Computed values

Q: What does PBEsol give for Fe₄Ni (Fmmm)?
A: The heat of formation is 0.02 eV/atom.

Q: What does MACE-MPA-0 (machine-learned potential) give for ordered Ta₀.₇₅Nb₀.₂₅P (C2)?
A: The Voigt–Reuss–Hill shear modulus is 126.8 GPa, the VRH-averaged elastic modulus E is 317.2 GPa, the highest Γ-point phonon frequency of the simulation cell is 322.7 cm⁻¹, the alloy formation enthalpy from the I41md parent compounds NbP and TaP is -0.335 meV atom⁻¹, the VRH Poisson's ratio is 0.251 and the polycrystalline longitudinal sound velocity is 6.118 km s⁻¹.

Task: estimate the PBEsol result for cubic lead(II) fluoride.
Answer: Voigt–Reuss–Hill shear modulus 24.08 GPa, VRH-averaged elastic modulus E 65.47 GPa, second-order elastic constant C11 113.2 GPa, second-order elastic constant C12 59.64 GPa, second-order elastic constant C44 22.44 GPa and VRH Poisson's ratio 0.359
In experiments on it, the shear modulus is 22.43 GPa (fluorite, single crystal, 298 K, Hill average of single-crystal constants, resonance), the Young's modulus is 60.6 GPa (β), the C11 is 88.8 GPa (fluorite, single crystal), the C12 is 46 GPa (cubic), the C44 is 24.54 GPa (fluorite, single crystal) and the Poisson's ratio is 0.33 (β).

Task: estimate the PBE+D3(BJ) result for ordered In₀.₅Al₀.₃₇₅Ga₀.₁₂₅S₀.₅Se₀.₅ (Pm).
Answer: heat of formation -0.62 eV/atom

Q: What does PET-OMat-S (machine-learned potential) give for TaWN₂ (P6̄m2)?
A: The heat of formation is -0.69 eV/atom.

Task: estimate the r2SCAN+D3(BJ) result for a freestanding sheet of SnPt₂S₂Se₄ (C2) (2-layer-thick film).
Answer: cleavage energy E_cl 0.33 J/m²

Q: What does PBE give for Sn substituting for Al in BaAlGe (P-6m2) (under +2.25% of biaxial strain in the (0001) plane (on the ordered crystal's own axes), 1 in 8)?
A: The DOS within ~0.4 eV of E_F is 0.542 states/eV per atom.

Q: What does PBEsol give for Sc3AlGa2N6 (C2/m)?
A: The electron effective mass m* is 0.31 m₀.

Task: estimate the PBE result for the (001) surface of NiCu₂ (Immm) (11.2 Å thick).
Answer: E_vac − E_F 4.59 eV

Task: estimate the PBEsol result for a neutral vacancy on the Cd sublattice in ordered Mg₀.₅Cd₀.₂₅Zn₀.₂₅O (P3m1) (calculated in a cell of 32 atoms).
Answer: avg. 1NN radial relaxation around the defect (+ outward, − inward) 0.086 Å and largest atomic shift in the host crystal 0.292 Å

Q: What does PBEsol give for AuGaAl (P4mm)?
A: The heat of formation is -0.19 eV/atom.

Task: estimate the PBEsol result for a neutral Nb antisite on the Mo site in NbMo₂ (P3̄m1) (27-atom supercell, Nb-rich conditions).
Answer: formation energy E_f -0.24 eV

Q: What does revPBE give for Co₂PtNi (Cmmm)?
A: The net magnetization is 1.12 μB/atom.

Task: estimate the PBE result for the (11-20) surface of Ga3PAsSb (P3m1) (4.1 Å film) (remark: doubtful: it includes the strain energy of another functional's geometry).
Answer: surface energy per unit area 0.38 J/m²

Q: What does PBE+D4 give for a neutral vacancy on the Cd sublattice in cubic cadmium selenide (F4̄3m) (32-atom supercell, Se-rich conditions) (remark: doubtful: it includes the strain energy of another functional's geometry)?
A: The formation energy E_f is 2.22 eV.

Q: What does r²SCAN give for ordered Mg₀.₂₅Cd₀.₂₅Zn₀.₅O (Amm2)?
A: The heat of formation is -1.77 eV/atom.